LAK run on monoclinic MoO2 (remark: in its own antiferromagnetic order) finished: total magnetic moment per atom = 0.0 μ_B/atom
G₀W₀@PBE run on defect chalcopyrite HgGa2S4, at the r2SCAN geometry finished: calculated E_gap = 2.7 eV; vs experiment: band gap 2.84 eV (single crystal, photoelectric measurements)
rev-vdW-DF2 run on zinc-blende CdS (F-43m) finished: calculated direct band gap = 0.94 eV; vs experiment: band gap 2.42 eV (sphalerite, 298 K)
SCAN run on CaC2-type KO2 finished: unit-cell edge length a = 3.842 Å, cell length c = 6.596 Å; vs experiment: a = 5.72 Å (C11a type, tetragonal, face-centred tetragonal cell setting)